α-quartz silicon dioxide, missing oxygen atom neighboring a fluorine-for-oxygen substitution, total magnetic moment 0 μB for q = +3 and 1 μB for q = +2, metastable configuration at q = +2 by r2SCAN meta-GGA (remark: one charge is never the lowest (negative U); the pair isn't bound at some charges; an unsure charge correction; one vibration describes it poorly; such values missed their lab check) -> Huang Rhys factor (charge +3, from the geometry of charge +2) 59, effective phonon energy (charge +3, along the +3/+2 configuration coordinate) 32 meV, effective phonon energy (charge +2, along the +3/+2 configuration coordinate) 20 meV
zinc(II) oxide, iridium-for-zinc substitution, N↑ − N↓ equivalent to 2 μB at q = +1 and 3 μB at q = 0 by DD-r2SCAN (remark: a lower electronic state was found; one vibration describes it poorly; such values missed their lab check) -> Huang Rhys factor (charge +1, from the geometry of charge 0) 41, effective phonon energy (charge +1, along the +1/0 configuration coordinate) 35 meV, effective phonon energy (charge 0, along the +1/0 configuration coordinate) 33 meV, emission width at 0 K (hole capture at charge 0) 0.32 eV
h-boron nitride, antisite nitrogen on the boron sublattice, N↑ − N↓ equivalent to 0 μB at q = 0 and 1 μB at q = -1 by HISS (remark: a lower electronic state was found; the same atoms are lower as another defect; one vibration describes it poorly; from an extrapolated curve; such values missed their lab check) -> Huang Rhys factor (charge -1, from the geometry of charge 0) 76
monoclinic zirconium oxide, arsenic-for-zirconium substitution, N↑ − N↓ equivalent to 0 μB at q = +1 and 1 μB at q = 0 by HISS (remark: one charge is never the lowest (negative U); one vibration describes it poorly; such values missed their lab check) -> Huang Rhys factor (charge +1, from the geometry of charge 0) 44, effective phonon energy (charge +1, along the +1/0 configuration coordinate) 51 meV, Huang Rhys factor (charge 0, from the geometry of charge +1) 70, effective phonon energy (charge 0, along the +1/0 configuration coordinate) 32 meV
rhombohedral LaAlO3 (R-3c), vacancy of Al, net spin 0 μB at charge -1 and 1 μB at charge -2 by DD-r2SCAN (remark: one charge is never the lowest (negative U); one vibration describes it poorly; from an extrapolated curve; such values missed their lab check) -> Huang Rhys factor (charge -1, from the geometry of charge -2) 25, Huang Rhys factor (charge -2, from the geometry of charge -1) 120
HZO (Pc), missing hafnium atom, total magnetic moment 0 μB for q = -2 and 1 μB for q = -3, metastable configuration at q = -3 by HISS (remark: a lower electronic state was found; one charge is never the lowest (negative U); one vibration describes it poorly; from an extrapolated curve; such values missed their lab check) -> Huang Rhys factor (charge -3, from the geometry of charge -2) 95
zinc telluride, missing tellurium atom, N↑ − N↓ equivalent to 0 μB at q = +2 and 1 μB at q = +1 by r2SCAN meta-GGA (remark: one charge is never the lowest (negative U); one vibration describes it poorly; such values missed their lab check) -> Huang Rhys factor (charge +2, from the geometry of charge +1) 93, effective phonon energy (charge +2, along the +2/+1 configuration coordinate) 10 meV, Huang Rhys factor (charge +1, from the geometry of charge +2) 55, effective phonon energy (charge +1, along the +2/+1 configuration coordinate) 10 meV, emission width at 0 K (hole capture at charge +1) 0.22 eV
cubic yttrium(III) oxide, germanium-for-yttrium substitution, Y sublattice position coordinated by 6 O atoms, mean separation 2.28 Å, total spin magnetization 1 μB (charge state 0), 0 μB (charge state -1) by r2SCAN meta-GGA (remark: one charge is never the lowest (negative U); one vibration describes it poorly; such values missed their lab check) -> Huang Rhys factor (charge 0, from the geometry of charge -1) 27, effective phonon energy (charge 0, along the 0/-1 configuration coordinate) 43 meV, Huang Rhys factor (charge -1, from the geometry of charge 0) 54, effective phonon energy (charge -1, along the 0/-1 configuration coordinate) 23 meV, emission width at 0 K (electron capture at charge 0) 0.45 eV
α-Al2O3 (R-3c), F on O's site next to interstitial H, net spin 1 μB at charge +1 and 0 μB at charge 0 by HSE06 hybrid DFT (remark: one charge is never the lowest (negative U); one vibration describes it poorly; such values missed their lab check) -> Huang Rhys factor (charge +1, from the geometry of charge 0) 64, effective phonon energy (charge +1, along the +1/0 configuration coordinate) 44 meV, Huang Rhys factor (charge 0, from the geometry of charge +1) 47, effective phonon energy (charge 0, along the +1/0 configuration coordinate) 53 meV, emission width at 0 K (electron capture at charge +1) 0.63 eV
zinc-blende ZnSe (F-43m), P on Se's site, net spin 0 μB at charge +1 and 1 μB at charge 0 by r2SCAN meta-GGA (remark: one vibration describes it poorly; one charge would lose its carrier to a band; from an extrapolated curve; such values missed their lab check) -> Huang Rhys factor (charge +1, from the geometry of charge 0) 27
gallium(III) nitride, scandium-for-gallium substitution neighboring a fluorine-for-nitrogen substitution, N↑ − N↓ equivalent to 0 μB at q = +2 and 1 μB at q = +1 by HSE06 hybrid DFT (remark: one charge is never the lowest (negative U); one vibration describes it poorly; from an extrapolated curve; such values missed their lab check) -> Huang Rhys factor (charge +1, from the geometry of charge +2) 42
hexagonal lanthanum(III) oxide (P-3m1), iron-for-lanthanum substitution, N↑ − N↓ equivalent to 7 μB at q = +2 and 6 μB at q = +1 by HSE06 hybrid DFT (remark: one vibration describes it poorly; from an extrapolated curve; such values missed their lab check) -> Huang Rhys factor (charge +2, from the geometry of charge +1) 52
magnesia, boron-for-magnesium substitution, N↑ − N↓ equivalent to 1 μB at q = 0 and 0 μB at q = -1 by HSE06 hybrid DFT (remark: one vibration describes it poorly; from an extrapolated curve; such values missed their lab check) -> Huang Rhys factor (charge -1, from the geometry of charge 0) 30
aluminum nitride, interstitial hydrogen neighboring a calcium-for-aluminum substitution, total magnetic moment 0 μB for q = 0 and 1 μB for q = -1, metastable configuration at q = -1 by DD-r2SCAN (remark: one charge is never the lowest (negative U); one vibration describes it poorly; from an extrapolated curve; such values missed their lab check) -> Huang Rhys factor (charge -1, from the geometry of charge 0) 20
4H-silicon carbide, missing carbon atom neighboring a fluorine-for-carbon substitution, kk configuration on C sites, total magnetic moment 1 μ_B for q = 0 and 0 μ_B for q = -1 by HSE06 hybrid DFT (remark: one vibration describes it poorly; such values missed their lab check) -> Huang Rhys factor (charge 0, from the geometry of charge -1) 19, effective phonon energy (charge 0, along the 0/-1 configuration coordinate) 30 meV, Huang Rhys factor (charge -1, from the geometry of charge 0) 19, effective phonon energy (charge -1, along the 0/-1 configuration coordinate) 29 meV
silicon, interstitial oxygen neighboring interstitial nitrogen, N↑ − N↓ equivalent to 0 μB at q = +1 and 1 μB at q = 0 by DD-r2SCAN (remark: one charge is never the lowest (negative U); one vibration describes it poorly; from an extrapolated curve; such values missed their lab check) -> Huang Rhys factor (charge 0, from the geometry of charge +1) 16
o-hafnium dioxide (Pca2$_1$), indium-for-hafnium substitution, N↑ − N↓ equivalent to 1 μB at q = -2 and 0 μB at q = -3 by r2SCAN meta-GGA (remark: one charge is never the lowest (negative U); the same atoms are lower as another defect; one vibration describes it poorly; such values missed their lab check) -> Huang Rhys factor (charge -2, from the geometry of charge -3) 74, effective phonon energy (charge -2, along the -2/-3 configuration coordinate) 16 meV, effective phonon energy (charge -3, along the -2/-3 configuration coordinate) 23 meV, emission width at 0 K (hole capture at charge -3) 0.50 eV
beta-Ga2O3 (C2/m), N on O's site next to a vacancy of Ga, on the Ga site with 4 O neighbours at a mean 1.84 Å and the O site with 3 Ga neighbours at a mean 1.87 Å, net spin 0 μB at charge -2 and 1 μB at charge -3 by DD-r2SCAN (remark: one charge is never the lowest (negative U); a lower electronic state was found; the pair isn't bound at some charges; one vibration describes it poorly; such values missed their lab check) -> Huang Rhys factor (charge -2, from the geometry of charge -3) 35, effective phonon energy (charge -2, along the -2/-3 configuration coordinate) 62 meV, effective phonon energy (charge -3, along the -2/-3 configuration coordinate) 33 meV
bixbyite In2O3 (Ia-3), N on O's site next to interstitial H, net spin 0 μB at charge +2 and 1 μB at charge +1, in a metastable form at charge +2 by HISS (remark: one charge is never the lowest (negative U); a lower electronic state was found; one vibration describes it poorly; from an extrapolated curve; such values missed their lab check) -> Huang Rhys factor (charge +1, from the geometry of charge +2) 110